compound & space group & system & functional & result \\
\hline
Ba$_2$OTe & No. 129 & (001) surface, terminated by Ba over Te & r2SCAN+rVV10 & outer atoms move out from slab middle (Ba) -0.04 Å \\
Nd$_2$Co(SO$_4$)$_2$(TeO$_3$)$_2$ & P-1 & (0 0 1)-oriented surface, a half-occupied layer of Co termination above O & r2SCAN+U & outer atoms move out from slab middle (Co) -0.58 Å \\
CdMg$_2$Se$_3$ & No. 9 & (010) surface, terminated by MgCdSe$_2$ over Mg$_2$Se$_2$ & r2SCAN+rVV10 & outer atoms move out from slab middle (Se) 0.16 Å; outer atoms move out from slab middle (Cd) -0.49 Å; outer atoms move out from slab middle (Mg) -0.44 Å \\
Ag2BeGeS4 & I-4 & (110) surface, ending in half a plane of AgBe over S & r2SCAN & outer atoms move out from slab middle (Ag) -0.61 Å; outer atoms move out from slab middle (Be) -0.93 Å \\
Ca2Fe(PO4)2·4H2O & P-1 & (001) surface, ending in O over OH & r2SCAN+U & outer atoms move out from slab middle (O) -0.04 Å \\
YRh5 & P6/mmm & (10-11) surface, ending in half a plane of Rh over Rh and YRh2 & r2SCAN & outer atoms move out from slab middle (Rh) -0.08 Å \\
AsO$_5$Sb & No. 19 & (010) surface, terminated by O over OAs, half a plane of O, O, Sb, O and O & r2SCAN & outer atoms move out from slab middle (O) 0.24 Å \\
CuFSrTe & No. 129 & (101) surface, terminated by Sr over CuF & r2SCAN & outer atoms move out from slab middle (Sr) -0.34 Å \\